| formula | theory | remark | log10(k$_f$/s⁻¹) at 200 °C | log10(k$_f$/s⁻¹) at 300 °C | log10(k$_f$/s⁻¹) at 400 °C | 300 °C reverse rate constant per site at unit coverages, log10(k/s⁻¹) |
|---|---|---|---|---|---|---|
| H loss from cyclo[CCHCH(O)CHCH]* to the surface, giving cyclo[CCCH(O)CHCH]* + H*, on Ru(10$\bar{1}$1) | harmonic transition-state theory on r2SCAN+rVV10//rev-vdW-DF2 | the same calculation in rev-vdW-DF2 missed its lab check on barriers | 4.9 | 6.4 | 7.4 | 7.2 |